First-principles data

Crystal & Symmetry & Functional & Result & expt. \\
\hline
Mg$_{3}$ZrPt$_{4}$ & Im-3m & r²SCAN & volumetric mass density 11.89 g/cm^3; nearest-neighbor distance averaged over all atoms 2.777 angstrom; lattice parameter a 6.414 angstrom; average of the 8 shortest interatomic distances from the Pt site 2.777 angstrom & - \\
InHCl2 & R-3m & r²SCAN & volumetric mass density 2.383 g/cm^3; nearest-neighbor distance averaged over all atoms 1.973 angstrom; lattice parameter a 5.010 angstrom; c 17.96 angstrom; average of the 6 shortest interatomic distances from the In site 3.231 angstrom & - \\
Ga$_{5}$Sb$_{3}$Se$_{3}$ & Pmm2 & r²SCAN & volumetric mass density 5.105 g/cm^3; nearest-neighbor distance averaged over all atoms 2.477 angstrom; lattice parameter a 4.162 angstrom; lattice constant b 12.41 angstrom; c 5.986 angstrom; average of the 4 shortest interatomic distances from the Sb site 2.627 angstrom & - \\
GeS$_{2}$ & Pna2$_{1}$ & r²SCAN & volumetric mass density 3.158 g/cm^3; nearest-neighbor distance averaged over all atoms 2.220 angstrom; lattice parameter a 6.062 angstrom; lattice constant b 7.955 angstrom; c 5.965 angstrom; average of the 4 shortest interatomic distances from the Ge site 2.229 angstrom & GeS2 (orthorhombic, Fdd2): density = 2.94 g/cm³ (287 K) \\
MgBr2 & I-42d & GGA-PBEsol & volumetric mass density 3.054 g/cm^3; nearest-neighbor distance averaged over all atoms 2.507 angstrom; lattice parameter a 6.037 angstrom; c 10.99 angstrom; average of the 2 shortest interatomic distances from the Br site 2.507 angstrom & MgBr2 (P-3m1): density = 3720 kg/m³ (298 K) \\
CsRbLi2Sn2S4 & Cm & GGA-PBEsol & volumetric mass density 3.652 g/cm^3; nearest-neighbor distance averaged over all atoms 2.632 angstrom; lattice parameter a 15.20 angstrom; lattice constant b 3.982 angstrom; c 9.559 angstrom; β (conventional cell) 109.9 degrees & - \\
PdPt3Se4 & C2/m & GGA-PBEsol & volumetric mass density 11.29 g/cm^3; nearest-neighbor distance averaged over all atoms 2.542 angstrom; lattice parameter a 12.10 angstrom; lattice constant b 3.804 angstrom; c 7.097 angstrom; β (conventional cell) 114.9 degrees & - \\
SrGa$_{2}$O$_{4}$ & P2$_{1}$/m & GGA-PBEsol & volumetric mass density 5.715 g/cm^3; nearest-neighbor distance averaged over all atoms 2.036 angstrom; lattice parameter a 5.802 angstrom; lattice constant b 4.021 angstrom; c 7.395 angstrom; β (conventional cell) 101.3 degrees & - \\
ZrSc$_{3}$Fe$_{2}$Pd$_{2}$ & I4mm & r²SCAN & volumetric mass density 6.919 g/cm^3; nearest-neighbor distance averaged over all atoms 2.729 angstrom; lattice parameter a 4.478 angstrom; c 13.18 angstrom; mean separation ⟨d⟩ between zirconium and its 13 closest neighbors 2.918 angstrom; mean separation ⟨d⟩ between scandium and its 13 closest neighbors 2.921 angstrom & - \\
Co3Al2Ga & P-3m1 & r²SCAN & volumetric mass density 7.354 g/cm^3; nearest-neighbor distance averaged over all atoms 2.440 angstrom; lattice parameter a 3.999 angstrom; c 4.900 angstrom; mean separation ⟨d⟩ between aluminum and its 8 closest neighbors 2.449 angstrom; mean separation ⟨d⟩ between gallium and its 8 closest neighbors 2.449 angstrom & - \\
Ir$_{5}$Ni & P4/mmm & GGA-PBEsol & volumetric mass density 20.96 g/cm^3; nearest-neighbor distance averaged over all atoms 2.633 angstrom; lattice parameter a 2.698 angstrom; c 11.10 angstrom; average of the 12 shortest interatomic distances from the Ir site 2.682 angstrom & - \\
Pb$_{5}$SnTe$_{6}$ & P-3m1 & HSE & volumetric mass density 7.767 g/cm^3; nearest-neighbor distance averaged over all atoms 3.240 angstrom; lattice parameter a 4.589 angstrom; c 22.51 angstrom; average of the 6 shortest interatomic distances from the Te site 3.247 angstrom & - \\
MgAt$_{2}$ & P4$_{2}$/nmc & HSE06+D3 & volumetric mass density 5.498 g/cm^3; nearest-neighbor distance averaged over all atoms 2.834 angstrom; lattice parameter a 4.435 angstrom; c 13.64 angstrom; average of the 4 shortest interatomic distances from the Mg site 2.834 angstrom & - \\
Pb$_{3}$MgZnTe$_{5}$ & R3m & r²SCAN & volumetric mass density 7.288 g/cm^3; nearest-neighbor distance averaged over all atoms 3.080 angstrom; lattice parameter a 4.406 angstrom; c 54.87 angstrom; average of the 6 shortest interatomic distances from the Zn site 2.958 angstrom & - \\
Co$_{2}$PdAl$_{3}$ & P-3m1 & r²SCAN & volumetric mass density 6.772 g/cm^3; nearest-neighbor distance averaged over all atoms 2.479 angstrom; lattice parameter a 4.125 angstrom; c 5.079 angstrom; mean separation ⟨d⟩ between palladium and its 8 closest neighbors 2.557 angstrom; mean separation ⟨d⟩ between cobalt and its 8 closest neighbors 2.519 angstrom & - \\
RbYF$_{4}$ & P4/mmm & r²SCAN & volumetric mass density 4.287 g/cm^3; nearest-neighbor distance averaged over all atoms 2.381 angstrom; lattice parameter a 3.849 angstrom; c 6.547 angstrom; average of the 8 shortest interatomic distances from the Rb site 2.786 angstrom & - \\